DFT results

compound & case & functional & remark & formation energy of a shear domain wall within the FK model [eV/nm] & tensile domain wall energy (Frenkel-Kontorova model) [eV/nm] & tensile domain wall width (Frenkel-Kontorova model) [nm] \\
\hline
parallel GaSe bilayer along the AbbA BccB → AbbA CaaC sliding path & layers pressed together at 8 GPa, registry given from bottom to top, anions as capital letters & r²SCAN+rVV10 & not checked against measurements & 1.611 & 2.616 & 3.08 \\